PtIrBaS5O (P1)
functional: DFT (LDA)
remark: doubtful: it includes the strain energy of another functional's geometry
ΔH_mix relative to BaIrPtO6 (P312) and BaIrPtS6 (P312): -62.79 meV/atom